Computed values

ZrBaSi$_2$O$_7$(100) surface (P2$_1$/c), top layer O, then O and Si | DFT-r2SCAN | height of occupied surface states above the valence-band maximum (VBM) 0.83 eV | mean of the two principal surface stresses (tension positive) 1.1 N/m
Ir$_2$CaO$_6$(10$\bar{1}$1) surface (P$\bar{3}$1m), top layer O, then O and Ir | DFT-r2SCAN | height of occupied surface states above the valence-band maximum (VBM) 0.19 eV | mean of the two principal surface stresses (tension positive) 0.5 N/m
V(PO4)F (C2/c), (110) surface, ending in half a plane of V over O | r2SCAN+U | height of occupied surface states above the valence-band maximum (VBM) 0.73 eV | mean of the two principal surface stresses (tension positive) -1.4 N/m
vanadium(II) selenide(10$\bar{1}$2) surface (P6$_3$/mmc), top layer Se, then 2 V | DFT-r2SCAN | height of occupied surface states above the valence-band maximum (VBM) 0.14 eV | offset of the empty surface band minimum below the bulk CBM 0.45 eV | mean of the two principal surface stresses (tension positive) 1.3 N/m
NaBC$_6$H$_3$F$_5$(10$\bar{2}$) surface (P2$_1$), top layer F, then H | r2SCAN+rVV10 | height of occupied surface states above the valence-band maximum (VBM) 0.31 eV | mean of the two principal surface stresses (tension positive) 0.1 N/m
YCrS3 (Pnma), (100) surface, ending in 2 S over Y | DFT-r2SCAN | height of occupied surface states above the valence-band maximum (VBM) 0.51 eV | mean of the two principal surface stresses (tension positive) 0.5 N/m
grossite monocalcium dialuminate(001) surface, top layer 2 O, then O | DFT-r2SCAN | height of occupied surface states above the valence-band maximum (VBM) 0.65 eV | mean of the two principal surface stresses (tension positive) 0.0 N/m
BaTeF$_6$(110) surface (Fdd2), top layer 2 F (out of 3 F), then a half-occupied layer of F, a half-occupied layer of Te, BaF, F, F, a half-occupied layer of F, F (out of 3 F) and 2 F | DFT-r2SCAN | height of occupied surface states above the valence-band maximum (VBM) 0.27 eV | mean of the two principal surface stresses (tension positive) 0.3 N/m
ferric antimonate(111) surface (Cmmm), top layer 2 O, then FeSb | r2SCAN+U | height of occupied surface states above the valence-band maximum (VBM) 0.45 eV | offset of the empty surface band minimum below the bulk CBM 0.15 eV | mean of the two principal surface stresses (tension positive) 2.0 N/m
barium dicarbide(31$\bar{1}$) surface (C2/c), top layer BaC$_2$, then BaC$_2$ | DFT-r2SCAN | height of occupied surface states above the valence-band maximum (VBM) 0.47 eV | mean of the two principal surface stresses (tension positive) 0.1 N/m
Zn$_4$B$_6$O$_{13}$(110) surface (I$\bar{4}$3m), top layer a half-occupied layer of B, then 2 O | DFT-r2SCAN | height of occupied surface states above the valence-band maximum (VBM) 0.43 eV | mean of the two principal surface stresses (tension positive) -0.7 N/m
cubic perovskite CsCdF3 (Pm-3m), (110) surface, ending in half a plane of F over CsCdF | DFT-r2SCAN | height of occupied surface states above the valence-band maximum (VBM) 0.19 eV | mean of the two principal surface stresses (tension positive) 0.1 N/m
NiMnSc2O6 (P21/c), (001) surface, ending in half a plane of Sc2O2 over O | r2SCAN+U | height of occupied surface states above the valence-band maximum (VBM) 0.35 eV | mean of the two principal surface stresses (tension positive) -0.3 N/m
SrLiBS$_3$(010) surface (Pnma), top layer a half-occupied layer of Li, then S | DFT-r2SCAN | height of occupied surface states above the valence-band maximum (VBM) 0.14 eV | mean of the two principal surface stresses (tension positive) 0.4 N/m
post-titanite CaGe$_2$O$_5$(010) surface, top layer a half-occupied layer of Ge$_2$O$_2$, then O | DFT-r2SCAN | height of occupied surface states above the valence-band maximum (VBM) 0.90 eV | mean of the two principal surface stresses (tension positive) 0.1 N/m
Ti2O(PO4)2 (P-1), (101) surface, ending in O over O, P, 2 O, OP and 2 O | DFT-r2SCAN | height of occupied surface states above the valence-band maximum (VBM) 1.48 eV | mean of the two principal surface stresses (tension positive) 0.2 N/m